Cu$_3$AsSe$_4$ (P$\bar{4}$3m) by GGA-PBEsol => volume 21.0 Å³ per atom
Ca$_3$SnSe$_4$ (P4/mmm), at a pressure of 0.5 GPa by HSE => change in volume -0.951 %
ordered Ga$_{0.5}$Al$_{0.5}$P (Pmm2) by r²SCAN => lattice constant a 3.866 Å, lattice constant b 11.60 Å, lattice constant c 5.462 Å, density 3.227 g/cm³, mean distance to the nearest neighbour 2.365 Å
CsAgSe (P4/nmm) by SG4 => formation energy -0.62 eV per atom
LiTaN$_2$ (I$\bar{4}$2d) by GGA-PBEsol (remark: doubtful) => hole mass (harmonic mean over directions) 1.563 m_e
Mn$_2$Ga$_2$Ge (P$\bar{3}$m1) by HSE => magnetic moment 1.56 μB per atom
SrCu (R-3m) by PET-MAD-S 1.6 (machine-learned potential) (remark: without LO-TO splitting) => highest zone-center phonon 168 cm⁻¹
ordered Ba$_2$Zn$_{0.25}$Cd$_{0.75}$ (C2/m) by r²SCAN => density 4.486 g/cm³, mean distance to the nearest neighbour 3.570 Å, lattice constant a 12.01 Å, lattice constant b 12.01 Å, lattice constant c 8.275 Å, β of the conventional cell 111.3 °
ordered K$_{0.5}$Na$_{0.25}$Li$_{0.25}$CuSe (C2/m) by PBEsol+D3 (remark: doubtful: it includes the strain energy of another functional's geometry) => energy of mixing from KNaCu2Se2 and KLiCu2Se2 in the P-3m1 structure 19.25 meV/atom
niobium monotelluride (P6$_3$/mmc) by HSE => lowest optical phonon at the zone centre (negative if imaginary) 118.2 cm⁻¹
Cd$_2$Mg$_5$O$_7$ (R3m) by DFT-LDA => computed band gap 0.31 eV
CsNa$_2$SbSe$_2$S$_2$ (Fmm2) by r²SCAN => formation energy -0.99 eV per atom
NiAs-type BaO (P63/mmc), -3% biaxial strain in the (11-20) plane by DFT-LDA => computed smallest direct gap 2.286 eV; vs experimental value: unstrained BaO (NaCl type, Fm-3m): smallest direct gap = 3.98 eV (single crystal, 2 K, direct gap at X point)
CsNa2Bi (Pmmn), -0.5% uniaxial strain along [010] by HSE (remark: without LO-TO splitting) => highest zone-center phonon 182 cm⁻¹
BaRhAsO$_6$ (P312), lattice parameters set to BaRhSbO$_6$ values by HSE => computed band gap 1.56 eV
Cu2Pd2Pt2FeCr (C222) by r²SCAN (remark: not the ground state) => density of states within about 0.4 eV of the Fermi level 0.588 states/eV per atom, spin polarisation near the Fermi level 18.52 %, highest zone-centre vibration of the computed cell 254.9 cm⁻¹, largest spin moment on one atom 3.500 μB, energy of mixing from FePtPdCu and CrPtPdCu in the I-4m2 structure 10.11 meV/atom